{"formula": "Ru2CuAl", "sg": "P2/m", "xc": "OFR2", "near-Fermi-level density of states (DOS, window half-width ≈ 0.2 eV) [states/eV per atom]": 0.948}
{"formula": "LaMnSiN", "sg": "P4/nmm", "xc": "rVV10+SOC", "near-Fermi-level density of states (DOS, window half-width ≈ 0.2 eV) [states/eV per atom]": 0.419, "maximum local spin moment [μ_B]": 1.417, "maximum absolute m_orb over all atomic sites [μ_B]": 0.025}
{"formula": "BaCuZnAl", "sg": "R3m", "xc": "GAM", "near-Fermi-level density of states (DOS, window half-width ≈ 0.2 eV) [states/eV per atom]": 0.547, "avg. Fermi velocity vF [10⁵ m/s]": 4.894}
{"formula": "tetragonal AlGa2", "sg": "I4/mmm, tetragonal", "xc": "r²SCAN+SOC", "near-Fermi-level density of states (DOS, window half-width ≈ 0.2 eV) [states/eV per atom]": 0.370, "avg. Fermi velocity vF [10⁵ m/s]": 13.09}
{"formula": "tetragonal Ba2Au4CuGe3", "sg": "P-4m2, tetragonal", "xc": "v2-sregTM", "near-Fermi-level density of states (DOS, window half-width ≈ 0.2 eV) [states/eV per atom]": 0.412}
{"formula": "orthorhombic CSi4", "sg": "Imm2, orthorhombic", "case": "biaxially strained by +4.5% in the (001) plane, cell otherwise fixed", "xc": "r²SCAN", "remark": "doubtful: the k-mesh, or the interpolation on it, may be too coarse", "near-Fermi-level density of states (DOS, window half-width ≈ 0.2 eV) [states/eV per atom]": 0.032}
{"formula": "tetragonal Ca2LaInSi", "sg": "I4mm, tetragonal", "case": "ε_biax = -0.5% in the (001) plane", "xc": "r²SCAN", "near-Fermi-level density of states (DOS, window half-width ≈ 0.2 eV) [states/eV per atom]": 0.939, "strain energy [meV per atom]": 0.384, "half-trace of the in-plane stress tensor (compression negative) [GPa]": -0.398}
{"formula": "WNI", "case": "ultrathin sheet", "xc": "r²SCAN", "near-Fermi-level density of states (DOS, window half-width ≈ 0.2 eV) [states/eV per atom]": 0.487}
{"formula": "monoclinic CaCuO2", "sg": "P21/m, monoclinic", "xc": "PBEsol+U", "near-Fermi-level density of states (DOS, window half-width ≈ 0.2 eV) [states/eV per atom]": 0.239}
{"formula": "tetragonal Zr2TiCu3", "sg": "P4/mmm, tetragonal", "xc": "optPBE-vdW", "near-Fermi-level density of states (DOS, window half-width ≈ 0.2 eV) [states/eV per atom]": 1.309, "spin polarization near EF [%]": 0.10, "maximum local spin moment [μ_B]": 0.291}
{"formula": "orthorhombic Y4Co3Zn", "sg": "Pmm2, orthorhombic", "case": "ε_biax = +1% in the (010) plane", "xc": "GGA-PBEsol", "near-Fermi-level density of states (DOS, window half-width ≈ 0.2 eV) [states/eV per atom]": 1.033, "spin polarization near EF [%]": -23.28, "maximum local spin moment [μ_B]": 0.764, "strain energy [meV per atom]": 0.910, "half-trace of the in-plane stress tensor (compression negative) [GPa]": 0.787}
{"formula": "orthorhombic HgAg4", "sg": "Immm, orthorhombic", "xc": "r²SCAN+rVV10", "near-Fermi-level density of states (DOS, window half-width ≈ 0.2 eV) [states/eV per atom]": 0.277}
{"formula": "cubic Ni3In", "sg": "Pm-3m, cubic", "case": "shear strain of +1.5% between the [001] and [110] directions", "xc": "DFT-LDA", "near-Fermi-level density of states (DOS, window half-width ≈ 0.2 eV) [states/eV per atom]": 1.399, "avg. Fermi velocity vF [10⁵ m/s]": 1.967, "maximum local spin moment [μ_B]": 0.000, "spin polarization near EF [%]": -29.74, "strain energy [meV per atom]": 0.958, "shear stress component [GPa]": 1.660}
{"formula": "tetragonal Nb5Mn4Ru", "sg": "P4/mmm, tetragonal", "xc": "SCAN+rVV10", "near-Fermi-level density of states (DOS, window half-width ≈ 0.2 eV) [states/eV per atom]": 0.405}
{"formula": "tetragonal Pd5CuP", "sg": "P4/mmm, tetragonal", "xc": "WC", "near-Fermi-level density of states (DOS, window half-width ≈ 0.2 eV) [states/eV per atom]": 0.547}
{"formula": "Hf2CAs", "sg": "P63/mmc", "xc": "GGA-PBEsol", "near-Fermi-level density of states (DOS, window half-width ≈ 0.2 eV) [states/eV per atom]": 0.565}